Calculations on trigonal SnCdTe<sub>2</sub> in P3m1, #156 (ε<sub>biax</sub> = +3% in the (0001) plane) with HSEsol yield a calculated minimum vertical band gap of 0.271 eV.
With WC, we obtain for normal spinel magnesium aluminium oxide (uniaxially strained by -1.5% along [111]) a calculated minimum vertical band gap of 5.272 eV.
Calculations on cubic TiPtSi in F-43m, #216 (ε<sub>biax</sub> = +3% in the (110) plane) with HSE06 yield a calculated minimum vertical band gap of 2.174 eV.
Calculations on Sr2CaO3 in P-3m1 with PBEsol+D3(BJ) yield a calculated minimum vertical band gap of 3.569 eV.
With PBE0, we obtain for CaCdSe2 in R-3m a calculated minimum vertical band gap of 3.231 eV.
With HSE06, we obtain for monoclinic Sc<sub>2</sub>SiGeO<sub>7</sub> in Cm, #8 (ε<sub>biax</sub> = -2.25% in the (001) plane) a calculated minimum vertical band gap of 6.740 eV.
Calculations on rhombohedral Cd<sub>3</sub>ZnSe<sub>4</sub> in R3m, #160 with optB88-vdW yield a calculated minimum vertical band gap of 0.447 eV.
Calculations on cubic Mg<sub>3</sub>HgO<sub>4</sub> in P-43m, #215 with HSE06 yield a calculated minimum vertical band gap of 2.536 eV.
Calculations on 4H-zinc monosulfide (uniaxially strained by +0.5% along [0001]) with DD-r2SCANH (remark: doubtful: the result may owe much to the strain of another method's geometry) yield a calculated minimum vertical band gap of 3.731 eV. As measured, unstrained ZnS (4H, P63mc) has a band gap of 3.85 eV.
With TPSSh, we obtain for InBN2 in P-4m2 (-1.5% biaxial strain in the (110) plane) a calculated minimum vertical band gap of 1.515 eV.
Calculations on monoclinic Mg<sub>4</sub>STe<sub>3</sub> in Cm, #8 (ε<sub>biax</sub> = +2% in the (001) plane) with HSE06 yield a calculated minimum vertical band gap of 2.633 eV.
With HSE12s, we obtain for Ga2AlAs3 in P3m1 (at 1 GPa) a calculated minimum vertical band gap of 1.886 eV.
Calculations on triclinic Sr<sub>2</sub>Ga<sub>2</sub>Si<sub>2</sub>PN<sub>5</sub> in P1, #1 (at the lattice parameters of Sr<sub>2</sub>Al<sub>2</sub>Si<sub>2</sub>PN<sub>5</sub>) with r²SCAN yield a calculated minimum vertical band gap of 2.991 eV.
Calculations on MgCu2SiSe4 in Pmn21 (-2.4% uniaxial strain along [010]) with HSE06 yield a calculated minimum vertical band gap of 2.151 eV.
Calculations on trigonal InAl<sub>4</sub>BSb<sub>6</sub> in P3m1, #156 with LDA+SOC (remark: doubtful: the gap is so narrow that the bands may be crossed or inverted) yield a calculated minimum vertical band gap of 0.019 eV.
With PBEsol, we obtain for trigonal Ba<sub>3</sub>SeTe<sub>2</sub> in P-3m1, #164 a calculated minimum vertical band gap of 1.784 eV.